First-principles data

| Crystal | Symmetry | System | Functional | Remark | Result | measured |
|---|---|---|---|---|---|---|
| tetragonal ordered InP0.5As0.5 | P-4m2, no. 115 | - | GGA-PBE | - | cell volume per atom 28.0 A^3/atom | - |
| monoclinic SnGeSi10 | Pm, no. 6 | - | r2SCAN meta-GGA | - | heat of formation 0.05 eV atom⁻¹ | - |
| trigonal ordered WS0.25Se1.75 | P3m1, no. 156 | vanadium-for-W substitution (site 3 of 4), 1-in-12 replacement | PBE+D3(BJ) | - | substitutional energy -0.30 eV | - |
| zinc-blende SiGe | F-43m | (110) surface, 5.9 Å film, hydrogen-capped | PW91 | doubtful: it includes the strain energy of another functional's geometry | surface energy γ relative to the bulk crystal and gas-phase H2 0.201 J m⁻² | - |
| beta-elemental tin | I4_1/amd, no. 141 | (110)-oriented surface, 6.3-Å-thick slab | GGA-PBE | - | WF 4.06 eV | Sn (β (white), I41/amd): work function 4.42 eV (photoelectric) |
| monoclinic SnPtSe4 | C2/m, no. 12 | 2D form, layer count 1 | vdW-DF-C09 | - | calculated minimum direct energy gap 1.309 eV | - |
| trigonal PbSbAsO6 | P-31c, no. 163 | - | GGA-PBEsol | - | cell volume per atom 13.7 A^3/atom | - |
| 1T-platinum ditelluride | - | neutral vacancy on the Pt sublattice (VPt), 27-atom supercell | PBE+D3(BJ) | - | average outward movement of the atoms coordinating the defect site 0.083 Å; displacement d_max of the most displaced host atom 0.085 Å | - |
| orthorhombic RhPbBi | Ima2, no. 46 | (010)-oriented surface, 13.4-Å-thick slab | GGA-PBEsol | - | WF 3.94 eV | - |
| PtF4 | Fdd2 | (100) surface, 11.6 Å film | GGA-PBEsol | - | WF 8.03 eV | - |
| cubic strontium monoselenide | Fm-3m, no. 225 | neutral vacancy on the Sr sublattice (VSr), 32-atom supercell | GGA-PBEsol | doubtful: the moment doesn't fit the electron count, so bands are partly filled on this k-mesh | net spin magnetisation per cell 1.403 μB; maximum local spin moment 0.072 μB | - |
| dhcp Pd | P63/mmc | (10-10) surface, 7.1 Å film | GGA-PBE | - | WF 5.17 eV | Pd (Fm-3m): work function 5.1 eV |
| orthorhombic Ni2GaBi | Pmn2_1, no. 31 | (100)-oriented surface, 4.0-Å-thick slab | DFT-LDA | - | calculated bandgap 0.00 eV | - |
| tetragonal CsRbSe | P4/nmm, no. 129 | (100)-oriented surface, 8.6-Å-thick slab | GGA-PBEsol | - | calculated minimum direct energy gap 1.577 eV | - |
| hexagonal ordered Ta0.5Nb0.5C | P-6m2, no. 187 | (11-20)-oriented surface, 7.5-Å-thick slab | PET-MAD-S 1.6 (machine-learned potential) | - | surface energy 2.87 J m⁻² | - |
| SrCaH4 | - | (010) film, about 14 Å thick (on the ordered crystal's own axes), with Br for the outermost H | DFT-LDA | - | ionization potential (IP) 5.96 eV | - |